Computed values

r2SCAN+U predicts that the (10-2) surface of MnP4O11 in P21/c has a VBM depth below vacuum of 6.71 eV.
DFT-r2SCAN gives the calcite-type GaBO$_{3}$(10$\bar{1}$4) surface a VBM depth below vacuum of 7.77 eV.
r2SCAN+rVV10 gives the (001) surface of TeBr in C2/m a VBM depth below vacuum of 6.52 eV.
DFT-r2SCAN predicts that the (100) surface of Ga2Si2O7 in C2/c has a VBM depth below vacuum of 8.61 eV.
DFT-r2SCAN predicts that the (10-11) surface of Al2IrO6 in P321 has a VBM depth below vacuum of 6.62 eV.
DFT-r2SCAN gives the (11$\bar{1}$) surface of potassium sodium aluminum oxide K$_{2}$NaAlO$_{3}$ in No. 12 a VBM depth below vacuum of 3.47 eV.
r2SCAN+rVV10 gives the CsNa$_{3}$P$_{4}$O$_{12}$·4H$_{2}$O(010) surface in No. 44 a VBM depth below vacuum of 7.50 eV.
r2SCAN+rVV10 predicts that the (010) surface of silver cadmium aluminum telluride AgCdAlTe$_{3}$ in No. 8 has a VBM depth below vacuum of 5.43 eV.
DFT-r2SCAN gives the T2-MgAl$_{2}$C$_{2}$(0001) surface in No. 164 a VBM depth below vacuum of 4.01 eV.
DFT-r2SCAN predicts that the antifluorite K$_{2}$O(111) surface has a VBM depth below vacuum of 2.03 eV.
DFT-r2SCAN gives the LiAlGeS$_{4}$(100) surface in No. 82 a VBM depth below vacuum of 6.63 eV.
r2SCAN+rVV10 gives the (100) surface of potassium chloride KCl$_{5}$ in No. 2 a VBM depth below vacuum of 7.19 eV.
DFT-r2SCAN predicts that the α-CsSb(011) surface has a VBM depth below vacuum of 2.10 eV.
r2SCAN+U gives the AgFe(SeO$_{4}$)$_{2}$(001) surface in No. 12 a VBM depth below vacuum of 6.29 eV.
DFT-r2SCAN gives the (01-12) surface of delafossite AgAlO2 in R-3m a VBM depth below vacuum of 5.31 eV.
DFT-r2SCAN gives the (110) surface of chalcopyrite LiGaTe2 in I-42d a VBM depth below vacuum of 5.83 eV.
DFT-r2SCAN predicts that the (010) surface of lithium scandium fluoride Li$_{4}$ScF$_{7}$ in No. 2 has a VBM depth below vacuum of 8.46 eV.
DFT-r2SCAN gives the (102) surface of magnesium indium tin nitride MgIn$_{2}$SnN$_{4}$ in No. 121 a VBM depth below vacuum of 5.02 eV.
r2SCAN+U predicts that the (110) surface of magnesium iron gallium oxide MgFeGaO$_{4}$ in No. 91 has a VBM depth below vacuum of 5.28 eV.
DFT-r2SCAN gives the spinel MnCr$_{2}$S$_{4}$(311) surface in No. 227 a VBM depth below vacuum of 5.48 eV.
DFT-r2SCAN gives the (100) surface of α-MnSe in Fm-3m a VBM depth below vacuum of 4.87 eV.
DFT-r2SCAN predicts that the corundum-type Ga$_{2}$O$_{3}$(0001) surface has a VBM depth below vacuum of 6.99 eV.
DFT-r2SCAN gives the Zn$_{3}$TeS$_{2}$(010) surface in No. 9 a VBM depth below vacuum of 5.86 eV.
r2SCAN+U predicts that the fluorite-type MnF$_{2}$(111) surface has a VBM depth below vacuum of 6.94 eV.
r2SCAN+U predicts that the (010) surface of hübnerite (MnO4W) has a VBM depth below vacuum of 6.04 eV.
DFT-r2SCAN predicts that the AgAsO$_{2}$(100) surface in No. 4 has a VBM depth below vacuum of 5.38 eV.
DFT-r2SCAN predicts that the (021) surface of SmNpO4 in Fddd (remark: 4f levels left out) has a VBM depth below vacuum of 5.13 eV.
r2SCAN+rVV10 predicts that the RbTl$_{2}$GeS$_{3}$(11$\bar{1}$) surface in No. 12 has a VBM depth below vacuum of 4.45 eV.
r2SCAN+rVV10 predicts that the (100) surface of Li2B2O4(OH)4 in P21/c has a VBM depth below vacuum of 6.38 eV.
DFT-r2SCAN predicts that the (0001) surface of scandium indium sulfide ScInS$_{2}$ in No. 194 has a VBM depth below vacuum of 4.72 eV.
r2SCAN+rVV10 predicts that the (11-20) surface of Mg4ZnSe5 in R3m has a VBM depth below vacuum of 6.20 eV.
r2SCAN+rVV10 gives the chalcopyrite CdSnP$_{2}$(110) surface a VBM depth below vacuum of 5.49 eV.